Simulation summary

Q: What does PET-OMAD-S (machine-learned potential) give for tetragonal CsLi2SeCl [I4mm]?
A: The VRH shear modulus G is 12.94 GPa, the E_VRH is 31.43 GPa, the elastic constant C11 is 49.87 GPa, the elastic constant C12 is 2.42 GPa, the elastic constant C13 is 7.13 GPa and the elastic constant C33 is 33.34 GPa.

Task: estimate the PBEsol result for zinc-blende magnesium oxide.
Answer: VRH shear modulus G 45.95 GPa, E_VRH 122.5 GPa, elastic constant C11 148.0 GPa, elastic constant C12 109.2 GPa, elastic constant C44 80.80 GPa and maximum phonon frequency at Γ (simulation cell) 523.2 cm-1
When MgO (cubic, Fm-3m) is measured, the Young's modulus is 300 GPa (polycrystal, 293 K). When MgO (periclase, Fm-3m) is measured, the shear modulus is 132 GPa (298 K, polycrystalline average).

Q: What does PET-OMAD-S (machine-learned potential) give for InGaB2As3Sb [Cm]?
A: The VRH shear modulus G is 41.56 GPa, the E_VRH is 106.1 GPa, the maximum phonon frequency at Γ (simulation cell) is 596.1 cm-1, the enthalpy of mixing ΔH_mix from the Cm end members In2B2As3Sb and Ga2B2As3Sb is 0.387 meV per atom, the Poisson's ratio (Hill) is 0.277 and the empirically predicted hardness H_V is 6.275 GPa.

Task: estimate the PBEsol result for rhombohedral In3Al2AsSb4 [R3m].
Answer: VRH shear modulus G 23.74 GPa, E_VRH 61.29 GPa, elastic constant C11 84.34 GPa, elastic constant C12 34.09 GPa, elastic constant C13 27.59 GPa and elastic constant C33 92.20 GPa